Simulation summary

Formula & Space group & System & Theory & Remark & Isotropic hyperfine coupling constant a_iso for ¹¹⁵In [MHz] & ¹¹⁵In anisotropic HF coupling A_aniso (A∥ = A_iso + 2A_aniso) [MHz] \\
\hline
zinc-blende InP & F4̄3m, No. 216 & point defect In_P, charge +2, spin 1, about C3v symmetry, nucleus: In with 4 In at 2.85 to 3.34 Å, part of the defect and with the most spin & PBEsol on HSE06 geometries & the ground state is unsure; the isotropic part lacks core polarization & -122 & -69.1 \\
bixbyite In₂O₃ & - & point defect N_O, charge +2, spin 1/2, about C1 symmetry, nucleus: In with 5 O at 2.11 to 2.23 Å and 1 N at 2.32 Å, 2.32 Å from the atom with the most spin & PBEsol on HSE06 geometries & the isotropic part lacks core polarization & -94.3 & 2.65 \\
InGaZnO4 & P2/m & Hf on In's site next to Zn on Ga's site, Ga and Zn ordered in rows, charge +1, spin 1/2, on the In site with 6 O at a mean 2.19 Å, about Cs symmetry, nucleus: In with 6 O at 2.15 to 2.25 Å, 3.14 Å from the atom with the most spin & HSE06 & the isotropic part lacks core polarization & -12.7 & -0.43 \\